Calculated properties

## c-C5H6/CoSi₂(110) (Co/Si-terminated)
rev-vdW-DF2 results
shortest C-Co distance (adsorbate C, surface Co): 2.11 Å
shortest C-Si distance (adsorbate C, surface Si): 1.97 Å
longest C–C bond in the adsorbed species: 1.55 Å

## hexafluoroacetylacetone (enol) adsorbed on bare Co(0001), coverage 0.68 per nm², intact
r2SCAN+rVV10 results
shortest adsorbate–surface C–Co distance: 1.95 Å
shortest adsorbate–surface O–Co distance: 2.03 Å
largest Δr(C–O) upon adsorption: 0.137 Å
largest Δd(C-C) on adsorption: 0.094 Å
largest Δr(O–H) upon adsorption: -0.038 Å

## C2H2 adsorbed on Al/Co-terminated CoAl(110)
rev-vdW-DF2 results
shortest C-Co distance (adsorbate C, surface Co): 2.03 Å
shortest C-Al distance (adsorbate C, surface Al): 2.07 Å
d(C–H) in the adsorbate: 1.10 Å
d_C–C of the adsorbed species: 1.38 Å

## SiCl₂OC(CH₃)(CHC(CH₃)(O)) on CoSi(100), mixed Co/Si termination
rev-vdW-DF2 results
shortest C-Co distance (adsorbate C, surface Co): 2.10 Å
shortest O-Si distance (adsorbate O, surface Si): 1.71 Å
shortest Si-Co distance (adsorbate Si, surface Co): 2.21 Å
longest C–C bond in the adsorbed species: 1.51 Å
longest intra-adsorbate C-O bond length: 1.41 Å
d(O–Si) in the adsorbate: 1.76 Å